DFT results

Q: What does rev-vdW-DF2//r²SCAN+rVV10 give for the reaction [C4H9S]* + AlMe2(OiPr) → Me* + [C4H9S]AlMe(OiPr) (AlMe2(OiPr) = isopropoxodimethylaluminium) at a full inhibitor layer of butanethiol (bound by BuSH → C4H9S* + ½ H2; 5.7 per nm²) on pristine Ru(0001) (surface cell area 1.57 nm²) (remark: not checked against measurements)?
A: The ΔE, separated reactants → separated products is 1.61 eV.

Task: estimate the PBEsol result for Mo_3 on clean β-Mo2N(001) (energetically preferred flat adsorption geometry).
Answer: d_min(Mo-Mo) in the cluster 2.37 angstrom, distance to the nearest surface N atom 1.99 angstrom, Q_Bader of the cluster 0.17 e, sum of the Hirshfeld spin moments of the cluster atoms 0.0 Bohr magnetons and E_adh, frozen free-cluster reference (positive = bound) 10.27 eV